Calculated properties

1. NiAlS2 (space group I-42d, No. 122): PBEsol second-order elastic constant C13 85.24 GPa, second-order elastic constant C33 133.0 GPa, second-order elastic constant C44 36.49 GPa, largest local magnetic moment (spin contribution) 0.754 Bohr magnetons, Poisson's ratio νH in the Hill approximation 0.377
2. Y3AuAl3Ge2 (space group P-62m, No. 189): PET-MAD-S 1.6 (machine-learned potential) heat of formation -0.82 eV/atom
3. La2GaTe (space group R-3m, No. 166), (11-20)-oriented surface, 4.3 Å thick film: PBEsol E_surf 0.90 J m⁻²
4. Sr3Mg2Al4 (space group C2/m, No. 12), (010)-oriented surface, 9.6 Å thick film: r²SCAN vacuum work function 3.25 eV
5. ScAl2Si (space group I-4m2, No. 119), (100)-oriented surface, 5.8 Å thick film: PBEsol mean density of states in a window of roughly ±0.2 eV centred on EF 0.663 states/eV per atom
6. NbVMo2F12 (space group I4/mmm, No. 139): HSE06 (remark: not the ground state) net magnetic moment μ 0.50 μB per atom
7. Sn2S3Te, sheet: HSE06 (remark: doubtful) electron affinity 5.53 eV
8. Sc3Ga3Al2N8 (space group P-4, No. 81), neutral Ga on the Sc site (Ga_Sc) (site 2 of 2), supercell size: 32 atoms, reference: pure elements: r²SCAN formation energy 2.28 eV
9. rhodium metal, (0001) slab, roughly 13 Å in thickness, outermost Rh sites occupied by Ni: HSE06 (remark: doubtful) vacuum work function 4.08 eV
10. Al2GaB3N6 (space group P31m), (10-10) surface, 4.3 Å film: r²SCAN valence band maximum below the vacuum level 5.16 eV
11. barium indate (space group C2/m, No. 12), substitutional K on the Ba site (K_Ba), K doping level: 12.5%: PBEsol total spin magnetic moment of the cell 1 Bohr magnetons, largest local magnetic moment (spin contribution) 0.493 Bohr magnetons
12. Mo2SeTe3 (space group P2/m): r2SCAN+rVV10 harmonic average of the effective mass of holes over crystal directions 1.998 m_e
13. Li2BaSiSSe3 (space group Cm, No. 8): r²SCAN Debye temperature from elastic constants 265.9 K
14. Pd5Au7 (space group C2/m), (100) surface, 12.8 Å film: PET-OMat-S (machine-learned potential) E_surf 1.16 J m⁻²
15. dicobalt boride (space group I4/mcm, No. 140), substitutional Zn on the Co site (Zn_Co), 1 out of 16: r²SCAN mean density of states in a window of roughly ±0.4 eV centred on EF 0.659 states/eV per atom, DOS spin polarization near EF -60.40 %, total spin magnetic moment of the cell 18.67 Bohr magnetons, largest local magnetic moment (spin contribution) 1.521 Bohr magnetons
16. K2WO3S (space group C2/m, No. 12), neutral missing W atom (v_W), calculated in a cell of 28 atoms: HSE06 calculated widest DOS gap near the Fermi level EF 3.885 eV, calculated energy of the lowest unoccupied state relative to the highest occupied state 3.885 eV
17. MnB2TiO6 (space group R-3, No. 148), substitutional Al on the B site (Al_B), Al doping level: 7.14%: r2SCANh calculated widest DOS gap near the Fermi level EF 2.849 eV, calculated energy of the lowest unoccupied state relative to the highest occupied state 2.849 eV, total spin magnetic moment of the cell 35 Bohr magnetons, largest local magnetic moment (spin contribution) 4.470 Bohr magnetons
18. Sc6C2PSe3 (space group P-1, No. 2), neutral missing Sc atom (v_Sc) (next to 2 C, 1 P and 3 Se), calculated in a cell of 36 atoms: r²SCAN mean density of states in a window of roughly ±0.4 eV centred on EF 0.097 states/eV per atom
19. YTeBr (space group Pmmn, No. 59), atomically thin sheet, 1L: LDA valence band maximum below the vacuum level 5.65 eV
20. Sr3SeTe2 (space group Immm, No. 71), (010)-oriented surface, 13.0 Å thick film: AM05 (remark: doubtful: it includes the strain energy of another functional's geometry) E_surf 0.32 J m⁻²
21. RuCo2Ni2Al5 (space group Cm, No. 8), substitutional Ag on the Co site (Ag_Co) (14-fold site), 1 out of 6: r²SCAN (remark: doubtful: it includes the strain energy of another functional's geometry) substitution energy E_sub 1.47 eV
22. SrPtH4 (space group Immm, No. 71), substitutional Au on the Pt site (Au_Pt), 1 out of 6: r²SCAN (remark: doubtful) substitution energy E_sub 2.03 eV
23. PbFe2SnO6 (space group Pmn21): r²SCAN (remark: not the ground state; doubtful: the gap is so narrow that the bands may be crossed or inverted) calculated bandgap energy 0.14 eV
24. HfZrTi2S8 (space group C2/m, No. 12): TASK calculated bandgap energy 0.94 eV